Relaxed structures from a DFT study of O on P's site at the In core of the 30° Shockley partial in InP (F-43m)

They can include metastable forms and reference structures, such as a clean host or a free molecule. Learned potentials proposed many of the starting structures, and made any amorphous part.

The defect in the dipole's cell (In288OP287, charge +3), relaxed in r2SCAN:
576
Lattice="22.3452 -20.4671 0.9988 21.172 20.4671 -0.9253 0 0 16.707" pbc="T T T"
P 13.005 9.789 -0.404
P 27.516 9.785 -0.25
In 15.427 10.644 -0.291
In 29.913 10.644 -0.335
P 15.453 13.227 -0.281
P 17.896 6.395 -0.224
P 25.148 6.38 -0.182
In 20.314 7.23 -0.186
In 27.546 7.236 -0.242
P 20.286 9.787 -0.209
In 22.7 10.631 -0.201
P 22.7 13.187 -0.17
In 25.107 14.038 -0.201
In 17.889 14.052 -0.195
P 22.817 2.972 -0.093
In 17.97 3.842 -0.147
In 25.213 3.828 -0.115
P 17.942 16.618 -0.114
P 25.128 16.592 -0.121
In 20.38 17.479 -0.078
In 15.864 0.446 0.041
In 22.961 0.422 0.048
P 13.525 -0.475 0.143
P 20.557 -0.422 0.054
P 18.303 -3.819 0.209
In 20.71 -2.974 0.179
In 13.551 -3.028 0.294
In 28.002 -2.992 0.256
P 30.521 -7.241 0.401
P 32.957 -3.771 0.388
In 11.178 -6.558 0.483
In 32.935 -6.365 0.497
P 11.228 -4.044 0.493
P 8.741 -7.284 0.621
In 6.348 -3.007 0.735
In 35.378 -2.976 0.793
P 6.387 -0.444 0.869
P 35.699 -0.408 1.018
In 4.055 0.47 0.988
P 42.891 -0.425 1.071
In 40.495 0.449 1.119
P 4.405 3.003 1.241
In 6.86 3.828 1.304
P 6.92 6.386 1.422
In 35.987 3.953 1.464
P 35.982 6.481 1.54
P 9.972 -0.633 1.632
In 33.539 0.69 1.558
In 9.358 7.193 1.621
P 11.894 2.923 1.72
P 33.571 3.166 1.712
In 31.151 7.289 1.72
P 31.14 9.829 1.739
In 11.791 10.65 1.669
In 14.305 3.826 1.849
P 14.245 6.385 1.766
P 28.767 6.401 1.844
In 16.666 7.238 1.849
P 16.648 9.804 1.809
In 26.312 10.634 1.845
In 28.802 3.855 1.892
P 21.528 6.382 1.911
In 23.936 7.23 1.905
P 23.906 9.784 1.886
In 19.072 10.638 1.872
P 19.085 13.201 1.897
P 26.306 13.187 1.874
In 21.505 14.049 1.922
P 19.189 2.982 1.962
P 26.429 2.971 1.98
In 21.598 3.828 1.984
P 21.554 16.609 2.006
In 23.972 17.471 1.988
P 24.21 -0.435 2.136
P 31.403 -0.435 2.14
In 12.245 0.411 2.145
In 19.358 0.434 2.146
In 26.605 0.424 2.115
In 21.944 -16.609 2.235
P 16.958 -0.419 2.191
P 19.523 -17.469 2.273
P 22.007 -14.053 2.328
In 24.427 -13.205 2.338
In 22.001 -6.381 2.343
P 21.938 -3.827 2.271
In 17.107 -2.971 2.302
In 24.349 -2.988 2.285
In 17.223 -13.158 2.383
P 17.209 -10.614 2.42
P 24.447 -10.646 2.373
In 19.621 -9.774 2.372
In 26.868 -9.808 2.421
P 19.59 -7.222 2.358
P 26.861 -7.243 2.393
In 14.756 -6.391 2.447
P 14.713 -3.837 2.409
P 29.25 -3.833 2.377
In 31.673 -2.998 2.44
In 29.28 -6.405 2.472
In 9.963 -3.098 2.476
P 31.724 -10.694 2.566
In 12.376 -9.798 2.569
P 12.359 -7.255 2.609
P 34.157 -7.233 2.607
In 7.536 -6.435 2.717
In 36.582 -6.4 2.806
P 7.559 -3.884 2.774
In 7.816 0.428 2.802
P 36.633 -3.82 2.869
In 39.086 -2.999 2.981
P 2.942 -0.435 3.085
In 0.554 0.442 3.131
P 39.274 -0.438 3.195
In 36.924 0.495 3.21
P 8.133 2.926 3.378
P 37.102 3.026 3.54
In 10.592 3.719 3.748
P 10.583 6.304 3.731
In 34.786 7.286 3.658
In 32.323 3.96 3.82
P 32.368 6.481 3.805
In 13 7.203 3.838
P 13.005 9.781 3.775
In 29.929 10.66 3.838
P 17.888 6.384 3.949
In 27.551 7.248 3.936
P 27.528 9.798 3.925
In 15.425 10.637 3.89
P 15.448 13.211 3.9
P 15.531 2.975 3.974
P 29.995 3.006 4.002
In 17.956 3.824 4.033
P 25.155 6.383 3.992
In 20.307 7.229 3.992
P 20.284 9.789 3.963
In 22.7 10.638 3.974
P 22.71 13.199 4.002
In 17.878 14.044 3.986
In 25.123 14.056 3.974
P 22.822 2.974 4.08
In 25.216 3.832 4.061
P 17.93 16.609 4.07
P 25.182 16.617 4.05
In 20.36 17.468 4.102
P 27.791 -0.452 4.239
P 20.599 -0.43 4.221
In 15.669 0.43 4.242
In 22.992 0.424 4.212
In 30.14 0.475 4.195
P 23.121 -17.472 4.323
In 25.549 -16.613 4.334
In 18.35 -16.591 4.373
P 25.624 -14.057 4.431
In 20.809 -13.19 4.422
P 23.212 -7.235 4.44
In 18.381 -6.384 4.45
P 18.324 -3.831 4.383
P 25.574 -3.841 4.392
In 20.724 -2.982 4.354
In 27.989 -3.006 4.441
P 13.228 -0.43 4.37
P 18.393 -14.04 4.463
In 28.051 -13.219 4.501
P 28.085 -10.655 4.521
P 20.816 -10.635 4.459
In 16.006 -9.784 4.522
In 23.232 -9.792 4.457
P 15.978 -7.237 4.517
In 25.629 -6.401 4.47
In 13.479 -2.98 4.476
P 13.604 -10.647 4.619
In 30.511 -9.821 4.635
P 30.521 -7.241 4.579
P 32.968 -3.774 4.576
In 32.939 -6.37 4.673
In 11.116 -6.349 4.671
P 11.06 -3.761 4.686
P 8.737 -7.258 4.796
In 6.429 -2.999 4.902
In 35.411 -2.996 4.971
P 6.712 -0.437 4.992
In 4.264 0.427 5.128
P 35.695 -0.427 5.317
P 42.841 -0.438 5.261
In 40.464 0.451 5.319
P 4.435 2.98 5.406
In 6.879 3.809 5.461
P 6.928 6.373 5.585
In 35.982 3.934 5.67
P 35.98 6.464 5.739
In 9.361 7.191 5.789
In 11.791 10.648 5.844
In 33.534 0.68 5.856
P 11.844 2.887 5.926
P 33.561 3.16 5.903
P 14.232 6.359 5.948
In 31.148 7.29 5.913
P 31.138 9.829 5.914
In 14.276 3.793 6.037
P 28.761 6.407 6.024
In 16.658 7.217 6.025
P 16.648 9.783 5.983
In 19.07 10.63 6.048
In 26.309 10.626 6.021
P 19.197 2.982 6.135
In 28.785 3.863 6.095
P 21.53 6.38 6.084
In 23.938 7.225 6.081
P 23.903 9.78 6.059
P 19.089 13.195 6.07
P 26.298 13.178 6.053
In 21.508 14.048 6.094
In 23.977 17.481 6.147
P 26.416 2.969 6.16
In 21.606 3.826 6.16
P 21.561 16.609 6.173
P 16.981 -0.429 6.289
P 24.178 -0.442 6.325
P 31.374 -0.442 6.315
In 19.376 0.432 6.283
In 26.563 0.42 6.313
In 21.925 -16.607 6.416
P 19.504 -17.469 6.457
P 21.997 -14.053 6.506
In 24.415 -13.199 6.516
P 24.441 -10.642 6.549
P 19.584 -7.228 6.543
In 21.995 -6.388 6.525
P 14.714 -3.849 6.535
P 21.93 -3.833 6.457
In 17.106 -2.98 6.459
In 24.339 -2.994 6.465
In 17.22 -13.168 6.569
P 17.205 -10.622 6.608
In 19.616 -9.78 6.554
In 26.864 -9.809 6.601
P 26.857 -7.245 6.571
In 14.761 -6.401 6.604
In 29.276 -6.409 6.649
P 29.242 -3.838 6.558
In 31.664 -3.003 6.615
In 12.107 0.403 6.564
P 31.724 -10.697 6.74
In 12.379 -9.814 6.702
P 12.363 -7.27 6.696
P 34.157 -7.236 6.785
In 7.529 -6.451 6.904
In 9.926 -3.097 6.913
In 36.583 -6.404 6.983
P 7.527 -3.905 6.991
P 36.634 -3.828 7.069
In 39.084 -3.001 7.167
P 2.962 -0.423 7.183
In 7.675 0.444 7.222
In 0.562 0.439 7.266
P 39.267 -0.442 7.401
In 36.905 0.466 7.531
P 8.088 2.962 7.576
P 9.93 -0.625 7.736
P 37.091 3.009 7.748
In 34.774 7.302 7.849
In 10.56 3.737 7.943
P 10.574 6.317 7.909
In 32.337 3.935 8.042
P 32.365 6.468 7.988
In 12.996 7.203 8.014
P 13.005 9.781 7.95
In 29.913 10.638 8.016
P 15.56 2.978 8.147
P 17.896 6.394 8.127
In 27.546 7.232 8.125
P 20.285 9.786 8.139
P 27.516 9.782 8.104
In 15.432 10.62 8.064
In 22.699 10.63 8.15
P 15.467 13.193 8.063
In 25.106 14.037 8.149
P 29.993 3.006 8.179
In 17.972 3.84 8.206
P 25.148 6.375 8.173
In 20.315 7.229 8.166
P 22.698 13.187 8.178
In 17.894 14.042 8.163
P 17.953 16.608 8.245
P 25.127 16.592 8.225
P 22.819 2.969 8.264
In 25.217 3.823 8.253
In 20.384 17.477 8.277
P 20.559 -0.424 8.408
P 27.779 -0.45 8.409
In 15.865 0.445 8.395
In 22.966 0.418 8.407
In 30.134 0.473 8.379
P 23.123 -17.475 8.491
In 25.555 -16.617 8.493
In 20.707 -2.977 8.533
P 13.526 -0.475 8.495
In 18.333 -16.602 8.566
P 18.392 -14.05 8.646
P 25.625 -14.061 8.596
In 20.805 -13.196 8.603
P 20.816 -10.642 8.638
In 23.23 -9.797 8.637
P 23.21 -7.24 8.617
In 18.368 -6.378 8.629
In 25.625 -6.404 8.647
P 18.301 -3.823 8.563
P 25.568 -3.845 8.568
In 13.551 -3.029 8.646
In 27.978 -3 8.617
In 28.056 -13.233 8.668
P 28.085 -10.665 8.695
In 15.991 -9.778 8.702
P 15.959 -7.226 8.699
P 32.969 -3.772 8.749
P 13.58 -10.618 8.8
In 30.51 -9.826 8.81
P 30.52 -7.246 8.755
In 11.177 -6.559 8.834
In 32.937 -6.366 8.846
P 11.227 -4.045 8.845
P 8.741 -7.288 8.971
In 6.346 -3.008 9.085
In 35.401 -2.945 9.143
P 6.384 -0.445 9.217
In 4.051 0.468 9.331
P 42.882 -0.427 9.444
In 40.478 0.436 9.513
P 35.698 -0.427 9.633
P 4.404 3.001 9.59
In 6.859 3.827 9.655
P 6.918 6.384 9.774
In 35.935 3.897 9.872
P 35.979 6.44 9.912
P 9.97 -0.633 9.981
In 9.358 7.19 9.973
In 11.79 10.642 10.021
P 11.893 2.921 10.072
P 33.543 3.093 10.093
P 14.245 6.382 10.12
In 31.148 7.293 10.089
P 31.137 9.833 10.093
In 14.304 3.823 10.202
P 28.768 6.392 10.207
In 16.669 7.228 10.205
P 16.652 9.792 10.167
P 23.905 9.783 10.237
In 19.076 10.628 10.226
In 26.311 10.633 10.199
P 26.305 13.187 10.225
P 19.19 2.982 10.317
P 26.437 2.968 10.347
In 21.601 3.826 10.34
In 28.821 3.841 10.3
P 21.528 6.381 10.264
In 23.937 7.228 10.26
P 19.094 13.19 10.251
In 21.512 14.043 10.275
In 23.981 17.47 10.34
P 21.566 16.603 10.355
P 16.96 -0.419 10.545
P 24.204 -0.437 10.504
P 31.322 -0.438 10.457
In 12.243 0.41 10.497
In 19.361 0.433 10.501
In 26.601 0.42 10.506
P 19.509 -17.48 10.64
In 21.93 -16.616 10.592
P 21.933 -3.831 10.626
In 24.342 -2.99 10.643
In 33.6 0.611 10.649
P 22 -14.06 10.682
In 17.21 -13.175 10.745
In 24.42 -13.212 10.691
P 24.44 -10.653 10.726
In 19.615 -9.782 10.727
P 26.849 -7.254 10.746
P 19.586 -7.229 10.713
In 21.996 -6.386 10.698
P 29.221 -3.85 10.731
In 17.107 -2.971 10.656
In 31.621 -2.965 10.742
P 17.205 -10.627 10.776
In 26.861 -9.816 10.773
In 14.755 -6.391 10.799
In 29.266 -6.414 10.817
P 14.713 -3.837 10.761
In 9.961 -3.098 10.827
P 31.722 -10.698 10.92
In 12.375 -9.798 10.916
P 12.358 -7.254 10.959
P 34.158 -7.238 10.96
In 36.6 -6.457 11.145
In 7.535 -6.435 11.067
P 7.558 -3.885 11.124
P 36.685 -3.864 11.184
In 7.816 0.428 11.151
In 39.134 -3.007 11.354
P 2.96 -0.438 11.437
In 0.577 0.441 11.481
P 39.286 -0.455 11.623
P 8.133 2.927 11.729
In 36.918 0.426 11.846
P 37.093 2.995 11.946
In 34.775 7.304 12.003
In 10.592 3.718 12.1
P 10.583 6.304 12.084
P 13.005 9.78 12.128
In 32.398 3.97 12.214
P 32.365 6.494 12.169
In 13 7.2 12.191
In 15.43 10.623 12.249
In 29.926 10.666 12.19
P 15.53 2.974 12.328
P 17.889 6.382 12.307
P 25.156 6.383 12.348
In 20.308 7.226 12.345
In 27.554 7.247 12.294
P 20.287 9.785 12.319
P 27.527 9.798 12.279
In 22.701 10.636 12.328
P 15.458 13.2 12.258
In 17.893 14.023 12.343
In 25.126 14.055 12.327
P 22.825 2.975 12.438
P 30.057 2.973 12.369
In 17.955 3.823 12.388
In 25.221 3.83 12.423
P 22.714 13.196 12.357
P 17.962 16.585 12.431
P 25.186 16.617 12.405
In 20.389 17.458 12.457
P 20.601 -0.428 12.579
P 27.824 -0.438 12.621
In 15.668 0.43 12.595
In 22.994 0.426 12.578
In 30.22 0.412 12.614
P 23.128 -17.472 12.672
In 18.331 -16.606 12.742
In 25.554 -16.612 12.684
P 18.325 -3.829 12.738
P 25.574 -3.84 12.747
In 20.725 -2.98 12.71
P 13.226 -0.429 12.723
P 18.392 -14.05 12.82
P 25.625 -14.057 12.783
In 20.806 -13.195 12.777
P 20.816 -10.638 12.813
In 23.231 -9.793 12.811
P 23.212 -7.235 12.793
In 18.383 -6.38 12.803
In 25.629 -6.399 12.824
In 13.478 -2.978 12.828
In 27.985 -2.99 12.799
In 28.052 -13.218 12.854
P 28.083 -10.654 12.874
In 16.008 -9.778 12.874
P 15.98 -7.232 12.87
P 30.508 -7.244 12.929
P 32.91 -3.766 12.913
P 13.605 -10.631 12.968
In 30.51 -9.825 12.989
In 32.922 -6.387 13.019
In 11.114 -6.346 13.021
P 11.058 -3.758 13.038
P 8.735 -7.252 13.149
In 35.384 -3.321 13.26
In 6.433 -2.999 13.255
P 6.724 -0.439 13.346
In 4.279 0.428 13.48
In 33.874 0.609 13.487
P 42.899 -0.45 13.621
In 40.541 0.447 13.681
O 35.965 -0.014 13.786
P 4.441 2.982 13.758
In 6.883 3.812 13.814
P 6.931 6.376 13.938
In 35.953 4.001 14.019
P 35.986 6.519 14.086
In 9.364 7.194 14.142
In 11.794 10.653 14.196
P 11.842 2.888 14.28
P 33.62 3.062 14.257
P 14.232 6.36 14.302
In 31.144 7.307 14.26
P 16.649 9.785 14.345
P 31.136 9.844 14.269
In 14.275 3.793 14.391
In 28.818 3.847 14.423
P 21.529 6.382 14.44
P 28.766 6.398 14.376
In 16.657 7.218 14.382
In 23.937 7.228 14.433
P 23.904 9.782 14.414
In 19.074 10.624 14.405
In 26.31 10.629 14.374
P 19.095 13.187 14.432
P 26.299 13.18 14.409
P 19.195 2.983 14.49
P 26.435 2.973 14.517
In 21.603 3.828 14.512
In 21.514 14.043 14.451
P 21.571 16.603 14.535
In 23.986 17.479 14.504
P 16.978 -0.427 14.642
In 19.372 0.433 14.637
P 24.194 -0.436 14.689
P 31.679 -0.354 14.668
In 26.585 0.424 14.676
P 19.531 -17.469 14.808
In 21.944 -16.599 14.767
P 21.937 -3.827 14.812
In 17.106 -2.978 14.812
In 24.346 -2.988 14.821
P 22.006 -14.046 14.858
In 24.423 -13.192 14.869
In 17.23 -13.149 14.918
P 24.448 -10.635 14.902
In 19.624 -9.77 14.907
P 19.59 -7.219 14.897
P 26.867 -7.233 14.923
In 22.001 -6.381 14.879
P 14.714 -3.845 14.888
P 29.267 -3.816 14.902
In 12.106 0.404 14.919
P 17.213 -10.605 14.96
In 12.376 -9.801 15.049
In 26.87 -9.798 14.954
P 12.362 -7.259 15.048
In 14.762 -6.396 14.956
In 29.287 -6.388 15.004
In 31.668 -2.9 14.978
P 31.727 -10.692 15.094
P 34.156 -7.223 15.135
In 7.53 -6.449 15.259
In 36.587 -6.402 15.328
P 7.528 -3.903 15.347
In 9.927 -3.096 15.269
P 36.64 -3.776 15.402
In 39.12 -2.978 15.497
P 2.99 -0.426 15.539
In 0.6 0.444 15.624
In 7.677 0.445 15.579
In 36.917 0.537 15.621
P 39.263 -0.424 15.712
P 8.089 2.964 15.931
P 9.93 -0.624 16.095
P 37.119 3.05 16.058
In 34.768 7.336 16.186
In 10.561 3.74 16.297
In 32.369 3.94 16.296
P 10.575 6.321 16.263
P 32.371 6.474 16.326
In 12.997 7.209 16.367
P 15.559 2.98 16.501
P 30.028 3.001 16.523
In 30.236 0.458 16.649
P 23.138 -17.471 16.843
In 25.566 -16.613 16.847
P 27.856 -0.438 16.756
In 18.361 -16.581 16.904
P 25.631 -14.056 16.95
P 25.588 -3.833 16.922
P 18.405 -14.032 16.993
In 20.818 -13.184 16.955
In 28.061 -13.228 17.022
P 28.088 -10.66 17.048
P 20.825 -10.63 16.99
In 23.24 -9.787 16.99
P 23.222 -7.23 16.97
In 18.371 -6.373 16.982
In 25.637 -6.393 17
In 15.994 -9.767 17.053
P 15.961 -7.217 17.051
P 13.578 -10.591 17.151
In 30.512 -9.822 17.165
